Computed values

* 4H-SiC [P63mc], B on C's site next to Sc on Si's site, 4H polytype, charge -1, spin 1/2, on the hexagonal site of C and the quasi-cubic site of Si, about Cs symmetry, nucleus: Si with 4 C at 1.88 to 1.89 Å, 3.28 Å from the atom with the most spin: DD-PBE0 on HSE06 geometries (remark: the isotropic part lacks core polarization) ²⁹Si isotropic hyperfine coupling constant -14.6 MHz, silicon-29 dipolar hyperfine coupling constant (A∥ − A_iso)/2 -0.75 MHz
* Si, Au-Ga pair (Au(Si)–Ga(Si)), charge +1, spin 1/2, about Cs symmetry, nucleus: Si with 3 Si at 2.33 to 2.37 Å and 1 Au at 2.44 Å, 4.09 Å from the atom with the most spin, mean of 2 alike: DD-PBE0 on HSE06 geometries (remark: rough, as it's sensitive to the k-mesh; the isotropic part lacks core polarization) ²⁹Si isotropic hyperfine coupling constant -14.3 MHz, silicon-29 dipolar hyperfine coupling constant (A∥ − A_iso)/2 -8.19 MHz